With r²SCAN, we obtain for CrCsP$_{2}$S$_{7}$ (C2) (300 K) a median speed (heat carriers along the best direction) of 1.2 km/s.

Calculations on AuPtPd (C2/m) with r²SCAN yield a field gradient Vzz (Pt) of -6.98 ×10²¹ V/m² and a field gradient's asymmetry (Pt) of 0.06.

Calculations on AlVB (Cmcm) with r²SCAN yield a Curie Weiss temperature of 36 K.

With r²SCAN, we obtain for Ir$_{2}$TiBa$_{4}$O$_{10}$ (Cmc2$_{1}$) a field gradient's asymmetry (Ti) of 0.16.

With r²SCAN, we obtain for ML WSe$_{2}$ with a CaO overlayer (remark: a learned potential made the glass; this method failed its lab check) an insulator density of 2.974 g/cm³ and an insulator's optical permittivity of 3.377.

With r2SCAN with HSE06 band edges, we obtain for a Zn-on-Al antisite defect in Al$_{10}$ZnO$_{16}$ (R3m) (3a site at x = 0, y = 0, z = 0.62, growth conditions giving the lowest defect formation energy) (remark: further charges may be stable) a formation energy with Fermi level at valence band top (charge +1) of 2.01 eV.

With r²SCAN, we obtain for LiSr$_{3}$Be$_{3}$B$_{3}$O$_{9}$F$_{4}$ (R3m) a rms displacement along one axis at 0 K (Li) of 0.086 Å, a rms displacement along one axis at 0 K (Sr) of 0.042 Å, a rms displacement along one axis at 0 K (Be) of 0.059 Å, a rms displacement along one axis at 0 K (B) of 0.053 Å, a rms displacement along one axis at 0 K (O) of 0.059 Å and a rms displacement along one axis at 0 K (F) of 0.062 Å.

With r2SCAN+rVV10 shifted to the HSE06 gap, we obtain for NaAg2HfF8 (P2/m) a direct absorption at 589 nm of 0.0061 per μm and an efficiency of an ideal solar cell 0.5 μm thick by direct absorption of 15.8 %.

Calculations on a Pm dopant on an In site in hexagonal GaInO$_{3}$ (P6$_{3}$/mmc) (optimal growth conditions for forming the defect) with r2SCAN with HSE06 band edges yield a formation energy with Fermi level in mid gap of 1.15 eV.

With r²SCAN, we obtain for Zn$_{2}$AgSr$_{4}$ (I4/mmm) a field gradient Vzz (Sr) of 4.43 ×10²¹ V/m², a field gradient's asymmetry (Sr) of 0.18, a quadrupole coupling size (Sr) of 32.7 MHz and a highest NQR line (Sr) of 5.43 MHz.

With r2SCAN with HSE06 band edges, we obtain for a Hf dopant on an Y site in Zr$_{3}$Y$_{4}$O$_{12}$ (P$\bar{1}$) (most favourable growth environment for this defect, position 2i, (x, y, z) = (0.39, 0.7, 0.87)) (remark: further charges may be stable) a formation energy with Fermi level in mid gap of -1.26 eV.

With r2SCAN + SOC, we obtain for Sn$_{3}$Ti$_{7}$O$_{20}$ (Cmmm) a undoped conductivity over relaxation time (a, 900 K) of 1.2e-05 ×10¹⁸ per Ω m s, a undoped conductivity over relaxation time (b, 900 K) of 8.4e-06 ×10¹⁸ per Ω m s and a undoped conductivity over relaxation time (c, 900 K) of 1.2e-05 ×10¹⁸ per Ω m s.

Calculations on HgSr$_{4}$F$_{10}$ (I4/m) with r²SCAN yield a quadrupole coupling size (Hg) of 1.13 MHz and a highest NQR line (Hg) of 0.565 MHz.

Calculations on a Cl dopant on an O site in HfGe$_{2}$O$_{6}$ (C2/c) (Wyckoff position 8f (0.13, 0.49, 0.95), at the chemical potential limit most favorable to the defect) with r2SCAN with HSE06 band edges yield a formation energy with Fermi level in mid gap of 0.59 eV.

Calculations on ordered Mg$_{0.5}$Zn$_{0.5}$Te (Cm) with r2SCAN+rVV10 yield a rms displacement at 298 K (Te, a) of 0.119 Å, a rms displacement at 298 K (Te, b) of 0.123 Å and a rms displacement at 298 K (Te, c) of 0.123 Å.

With r²SCAN, we obtain for PdPt8In2 (Immm) a field gradient's asymmetry (Pd) of 0.22.

With r2SCAN + SOC, we obtain for Co$_{3}$LaSiB (P6/mmm) a magnetic anisotropy constant of -0.14 MJ/m³ and a magnetic anisotropy energy of -0.022 meV per magnetic atom.

Calculations on Pr2Ti2O5S2 (I4/mmm) with r2SCAN + SOC (remark: The undoped crystal's own electrons and holes change the coefficient by 10 μV/K or more up to 10¹⁸ per cm³ at 900 K, and the second set's often at heavier doping and lower temperature too. Those values hang on the gap, and on giving electrons and holes the same relaxation time. r2SCAN usually makes a gap too narrow. In the DFT code and without spin-orbit coupling, HSE06 gives these bands a gap of 2.05 eV) yield a undoped Seebeck coefficient (600 K) of 21 μV/K.

With HSE06, we obtain for a Sr vacancy defect in SrBa$_{3}$Sb$_{2}$O$_{9}$ (P$\bar{1}$) (1b position, fractional coordinates 0, 0, 0.5) a transition level above valence band (+3/+2) of 0.84 eV, a transition level below conduction band (+3/+2) of 4.28 eV, a transition level above valence band (+2/+1) of 0.88 eV and a transition level below conduction band (+2/+1) of 4.25 eV.

With r²SCAN, we obtain for Au$_{4}$Ag$_{2}$Sr$_{3}$ (C2/m) an elastic constant (C46) of 0.5 GPa.

With r²SCAN, we obtain for SnAu$_{2}$Ba (R$\bar{3}$m) a field gradient Vzz (Au) of 21.8 ×10²¹ V/m² and a field gradient's asymmetry (Au) of 0.00.

Calculations on a-Co$_{0.68}$Y$_{0.19}$Al$_{0.07}$B$_{0.06}$ with r²SCAN (remark: a learned potential made the glass; the density missed its lab check) yield a mean coordination by solid-angle shells of 11.755 and a mean bond length by solid-angle shells of 2.69 Å.

With r2SCAN+rVV10, we obtain for orthorhombic CsAcHgSe3 (Cmcm) a field gradient Vzz (Hg) of -22.9 ×10²¹ V/m² and a field gradient's asymmetry (Hg) of 0.18.

With r²SCAN, we obtain for HfTiMn2Ir2Al2 (P-4m2) a field gradient's asymmetry (Mn) of 0.58.

With r²SCAN, we obtain for Ca3PtCu3 (C2/m) a field gradient Vzz (Pt) of 9.50 ×10²¹ V/m² and a field gradient's asymmetry (Pt) of 0.84.

With r²SCAN, we obtain for the 189Os Mössbauer resonance in OsRuEuP$_{2}$ (I$\bar{4}$m2) a quadrupole coupling (Os) of 13.23 mm/s, a field gradient Vzz (Os) of 18.6 ×10²¹ V/m² and a field gradient's asymmetry (Os) of 0.00.

With r²SCAN, we obtain for MnIr2Ga4 (R-3m) a quadrupole coupling size (Ir) of 69.8 MHz and a highest NQR line (Ir) of 34.9 MHz.

Calculations on HfRb$_{5}$S$_{4}$ (Pmmn) with r2SCAN+rVV10 yield a net moment of 0.0 μB per atom.

With r²SCAN, we obtain for amorphous Zr47Cu30Ni23 (remark: a learned potential made the glass; the density missed its lab check) a mean coordination by solid-angle shells of 11.997 and a mean bond length by solid-angle shells of 2.867 Å.

With r2SCAN with HSE06 band edges, we obtain for an O interstitial in monoclinic ZrO$_{2}$ (P2$_{1}$/c) a transition level below conduction band (+2/+1) of 4.35 eV.

With r²SCAN, we obtain for IrNiHf$_{2}$ (P2$_{1}$/m) a field gradient Vzz (Ir) of 25.0 ×10²¹ V/m² and a field gradient's asymmetry (Ir) of 0.05.

With HSE06 + SOC, we obtain for Cd$_{2}$HgO$_{3}$ (Imm2) a undoped conductivity over relaxation time (c, 300 K) of 0.0092 ×10¹⁸ per Ω m s, a undoped conductivity over relaxation time (c, 600 K) of 0.35 ×10¹⁸ per Ω m s and a undoped conductivity over relaxation time (c, 900 K) of 1.4 ×10¹⁸ per Ω m s.